With r2SCAN+D3(BJ), we obtain for SrAlGaB2O7 (R3) (ε_biax = -1.5% in the (0001) plane) a calculated VBM–CBM gap of 4.97 eV.

With HSE06+D3(BJ), we obtain for SbS2 (C2) a V/N of 22.1 Å³ per atom.

With PBEsol, we obtain for SrSe2 (C2/c) a V/N of 28.0 Å³ per atom.

Calculations on CsC2 (I4/mmm) with HSE06 yield a calculated VBM–CBM gap of 0.00 eV.

Calculations on BaZnO2 (Cmcm) with PBEsol yield a lowest zone-centre optic mode frequency (negative when imaginary) of 71.14 1/cm, an average κ_L at 300 K of 4.280 W m⁻¹ K⁻¹ and an isotropic average of the lattice thermal conductivity tensor at 300 K in the absence of isotopic disorder of 4.303 W m⁻¹ K⁻¹.

Calculations on SrCaNI (P-3m1) (-1.5% biaxial strain in the (0001) plane, other dimensions held) with PBEsol yield a lowest zone-centre optic mode frequency (negative when imaginary) of 50.81 1/cm, an ε_∞ (isotropic average) of 5.888, a long-wavelength refractive index n_∞ averaged over polarisation directions of 2.426 and an optical birefringence (extraordinary minus ordinary) of 0.012.

With HSE06+BSE, we obtain for YGe2TaO8 (I-4m2) (with the lattice vectors of ScGe2TaO8) a binding energy of the lowest zero-momentum exciton of 0.750 eV, a lowest dipole-allowed exciton energy of 4.964 eV and an index of refraction at 589 nm (excitons included) of 2.124.

With PBEsol, we obtain for Cd3Zn2STe4 (Cm) (-1.2% biaxial strain in the (010) plane) (remark: without LO-TO splitting) a maximum zone-center phonon frequency (no LO-TO splitting) of 294 1/cm.

Calculations on ordered Sc0.75Al0.25N (R-3m) (ε_biax = +1% in the (0001) plane) with HSE06 yield a calculated E_g (direct) of 2.715 eV.

Calculations on WAlO4 (Cmmm) (-4.5% strain along the [001] axis, no transverse cell relaxation) with PBEsol (remark: without LO-TO splitting) yield a maximum zone-center phonon frequency (no LO-TO splitting) of 910 1/cm.

With PBEsol, we obtain for Li6PO5I (F-43m) (remark: doubtful) a hole effective mass m_h* harmonically averaged over directions of 3.156 m_e.

With rVV10, we obtain for K2Pb2S3 (C2/m) (remark: doubtful: it includes the strain energy of another functional's geometry) an E_f of -0.88 eV per atom.